First-principles data

Q: What does HSE06 on r2SCAN geometries give for a Zn atom (bonded to 4 O; 3.51 Å from the defect) at an O vacancy holding one H (charge -1; as H on metal; the missing O was bonded to 2 In and 1 Zn; nearest metals Zn at 1.4 Å, Ga at 1.5 Å, In at 2.4 Å, Zn at 2.9 Å and Zn at 3.5 Å) in amorphous InGaZnO4 (cooled at 3 K/ps) (remark: such values missed their lab check; a learned potential made the glass; metals trap two of the electrons, and in HSE06 such forms are almost never as stable as charge +1)?
A: The electric quadrupole interaction constant C_Q(⁶⁷Zn) is 33.4 MHz.